First-principles data

Within rev-vdW-DF2, substitutional In at the Al site 4.3 Å below the Al/Rh-terminated RhAl(110) surface (remark: this method missed its lab check on pure metals) is found to have a reaction energy of In-for-Al substitution by InH3 gas, with 3/2 H2(g) and solid Al as by-products of -0.12 eV. Within rev-vdW-DF2, N in place of one Ta atom 3.3 Å below the N-terminated ε-TaN(10-11) surface (N relaxes off the site) (remark: this method missed its lab check on pure metals) is found to have a reaction energy of N-for-Ta substitution by NH3 gas, with 3/2 H2(g) and solid Ta as by-products of 5.92 eV. hydrogen replacing one aluminum atom in the outermost layer of the (111) surface of Al3Sc terminated by aluminum and scandium (H sits at the side of the vacancy, whose formation is included) was studied in r²SCAN+rVV10 on rescaled rev-vdW-DF2 geometries (remark: the same calculation in rev-vdW-DF2 missed its lab check on pure metals; metastable, as the impurity lies lower away from the site), where its substitution energy (H taken from gaseous ½ H2, Al returned to solid Al) equals 0.70 eV and its solute segregation energy (zero at the corresponding site 4.9 Å deep, negative where this site is more stable) equals -0.99 eV. Within r²SCAN+rVV10 on rescaled rev-vdW-DF2 geometries, Br_Si in PtSi(011) (Si termination, depth 5.1 Å) (axes b < a < c) (remark: the same calculation in rev-vdW-DF2 missed its lab check on pure metals) is found to have an incorporation energy of Br in place of Si (Br supplied by gaseous HBr minus ½ H2, displaced atom going to crystalline Si) of 3.46 eV. Ni substituting for one Ti atom at a depth of 1.0 Å in Si-terminated C54 TiSi2(111) (axes a < b < c) was studied in RPBE on rescaled rev-vdW-DF2 geometries (remark: the same calculation in rev-vdW-DF2 missed its lab check on pure metals; the clean surface is partly reconstructed), where its substitution energy E_sub (Ni from FM bulk Ni, Ti to bulk Ti) equals 0.75 eV and its solute segregation energy (zero at the corresponding site 4.7 Å deep, negative where this site is more stable) equals -1.16 eV. Within RPBE on rescaled rev-vdW-DF2 geometries, a substitutional As atom in the top layer of Cu(100) (remark: the same calculation in rev-vdW-DF2 missed its lab check on pure metals) is found to have a reaction energy of As-for-Cu substitution by AsH3 gas, with 3/2 H2(g) and solid Cu as by-products of -1.03 eV and a solute segregation energy (zero at the corresponding site 5.4 Å deep, negative where this site is more stable) of -0.87 eV. Within r²SCAN+rVV10 on rescaled rev-vdW-DF2 geometries, Pt substituting for one Rh atom at a depth of 3.7 Å in Rh(100) (remark: the same calculation in rev-vdW-DF2 missed its lab check on pure metals) is found to have a Pt-for-Rh substitution energy vs. solid platinum and rhodium of -0.08 eV. Si substituting for one W atom at a depth of 4.4 Å in W(110) was studied in r²SCAN+rVV10 on rescaled rev-vdW-DF2 geometries (remark: the same calculation in rev-vdW-DF2 missed its lab check on pure metals), where its Si-for-W substitution energy vs. solid silicon and tungsten equals 0.53 eV. Within r²SCAN+rVV10 on rescaled rev-vdW-DF2 geometries, Ag_Si in Mo3Si(110) (Si termination, depth 3.2 Å) (remark: the same calculation in rev-vdW-DF2 missed its lab check on pure metals) is found to have an Ag-for-Si substitution energy vs. solid silver and silicon of 2.73 eV. Within RPBE on rescaled rev-vdW-DF2 geometries, silver replacing one aluminum atom in the outermost layer of the (110) surface of IrAl terminated by aluminum and iridium (remark: the same calculation in rev-vdW-DF2 missed its lab check on pure metals) is found to have an Ag-for-Al substitution energy vs. solid silver and aluminum of 2.07 eV and a solute segregation energy (zero at the corresponding site 4.4 Å deep, negative where this site is more stable) of -1.32 eV. substitutional Ir on the Pd site in amorphous Pd80Si20 (mean over sites) was studied in RPBE on r²SCAN geometries (remark: not checked against measurements; a learned potential made the glass), where its substitutional energy with respect to bulk iridium and bulk palladium equals 0.79 eV. a single Ta-for-Nb substitution 0.7 Å under the terminating Si plane of NbSi2(10-12) was studied in r²SCAN+rVV10 on rescaled rev-vdW-DF2 geometries (remark: the same calculation in rev-vdW-DF2 missed its lab check on pure metals), where its Ta-for-Nb substitution energy vs. solid tantalum and niobium equals 0.28 eV and its solute segregation energy (zero at the corresponding site 4.1 Å deep, negative where this site is more stable) equals 0.07 eV. Pd in place of one Ni atom 1.7 Å below the Ni/Si-terminated NiSi(111) surface (axes b < a < c) was studied in BEEF-vdW on rescaled rev-vdW-DF2 geometries (remark: the same calculation in rev-vdW-DF2 missed its lab check on pure metals), where its ΔE for host + Pd(s) → host with Pd replacing one Ni + Ni(s, ferromagnetic) equals 0.24 eV and its solute segregation energy (zero at the corresponding site 4.0 Å deep, negative where this site is more stable) equals -0.09 eV. Within BEEF-vdW on rescaled rev-vdW-DF2 geometries, B in place of one Ta atom 4.6 Å below the Ta(110) surface (remark: the same calculation in rev-vdW-DF2 missed its lab check on pure metals) is found to have a reaction energy of B-for-Ta substitution by BH3 gas, with 3/2 H2(g) and solid Ta as by-products of 0.94 eV. Within r²SCAN+rVV10 on rescaled rev-vdW-DF2 geometries, substitutional As at a lattice site 3.9 Å below the stepped Ru(10-15) surface (remark: the same calculation in rev-vdW-DF2 missed its lab check on pure metals) is found to have a reaction energy of As-for-Ru substitution by AsH3 gas, with 3/2 H2(g) and solid Ru as by-products of 0.15 eV. Si in place of one Mo atom in the top plane of the Mo(110) surface was studied in RPBE on rescaled rev-vdW-DF2 geometries (remark: the same calculation in rev-vdW-DF2 missed its lab check on pure metals), where its Si-for-Mo substitution energy vs. solid silicon and molybdenum equals -1.48 eV and its solute segregation energy (zero at the corresponding site 4.4 Å deep, negative where this site is more stable) equals -1.05 eV.